First-principles data

compound & case & method & remark & result \\
\hline
gaseous SnFCl2 & name: dichlorofluorotin & binary-encounter-Bethe (BEB) theory on G0W0 levels//ωB97X-D3(BJ) & this method missed its lab check & maximum total EI cross section 11.2 Å² \\
gaseous TiCp2Cl & name: chlorobis(cyclopentadienyl)titanium & binary-encounter-Bethe (BEB) theory on G0W0 levels//ωB97X-D3(BJ) & not checked against measurements & maximum total EI cross section 31.7 Å²; peak position of the electron-impact ionization cross section 71 eV \\
gaseous SiHFClBr & name: bromochlorofluorosilane & binary-encounter-Bethe (BEB) theory on Hartree-Fock orbitals with an ωB97M-V threshold & this method missed its lab check & maximum total EI cross section 10.2 Å² \\
gaseous GaF3(NHMe2) & name: (dimethylamine)trifluorogallium & binary-encounter-Bethe (BEB) theory on G0W0 levels//ωB97X-D3(BJ) & this method missed its lab check & maximum total EI cross section 14.0 Å² \\
gaseous AlH2(NH3) & name: amminedihydridoaluminium & binary-encounter-Bethe (BEB) theory on G0W0 levels//ωB97X-D3(BJ) & this method missed its lab check & maximum total EI cross section 8.23 Å² \\
gaseous BCl2(NMe3) & name: dichloro(trimethylamine)boron & binary-encounter-Bethe (BEB) theory on Hartree-Fock orbitals with an ωB97M-V threshold & this method missed its lab check & maximum total EI cross section 18.6 Å² \\
gaseous Zn(OtBu)2 & name: bis(tert-butoxo)zinc & binary-encounter-Bethe (BEB) theory on Hartree-Fock orbitals with an ωB97M-V threshold & this method missed its lab check & maximum total EI cross section 26.2 Å² \\
gaseous GeMeBr & name: bromo(methyl)germanium & binary-encounter-Bethe (BEB) theory on G0W0 levels//ωB97X-D3(BJ) & this method missed its lab check & maximum total EI cross section 11.7 Å² \\
gaseous CoMe2 & name: dimethylcobalt & binary-encounter-Bethe (BEB) theory on G0W0 levels//ωB97X-D3(BJ) & not checked against measurements & maximum total EI cross section 10.2 Å²; peak position of the electron-impact ionization cross section 84 eV \\
gaseous NbCl4(NHtBu) & name: (tert-butylamido)tetrachloroniobium & binary-encounter-Bethe (BEB) theory on G0W0 levels//ωB97X-D3(BJ) & not checked against measurements & maximum total EI cross section 32.2 Å²; peak position of the electron-impact ionization cross section 71 eV \\
gaseous SeF2 & name: selenium difluoride & binary-encounter-Bethe (BEB) theory on G0W0 levels//ωB97X-D3(BJ) & this method missed its lab check & maximum total EI cross section 5.95 Å² \\
gaseous SCl & name: sulfur monochloride & binary-encounter-Bethe (BEB) theory on G0W0 levels//ωB97X-D3(BJ) & this method missed its lab check & maximum total EI cross section 7.15 Å² \\
gaseous GeEt3Cl & name: chlorotriethylgermane & binary-encounter-Bethe (BEB) theory on Hartree-Fock orbitals with an ωB97M-V threshold & this method missed its lab check & maximum total EI cross section 23.0 Å² \\
gaseous Si(iPr)3 & name: triisopropylsilicon & binary-encounter-Bethe (BEB) theory on G0W0 levels//ωB97X-D3(BJ) & this method missed its lab check & maximum total EI cross section 31.3 Å² \\
gaseous GaI2 & name: gallium diiodide & binary-encounter-Bethe (BEB) theory on G0W0 levels//ωB97X-D3(BJ) & this method missed its lab check & maximum total EI cross section 14.5 Å² \\
gaseous Ru(OMe)2 & name: dimethoxoruthenium & binary-encounter-Bethe (BEB) theory on G0W0 levels//ωB97X-D3(BJ) & not checked against measurements & maximum total EI cross section 16.4 Å²; peak position of the electron-impact ionization cross section 80 eV \\